beta-As2Te3 | rVV10 | calculated gap between the highest occupied and lowest unoccupied levels 0.091 eV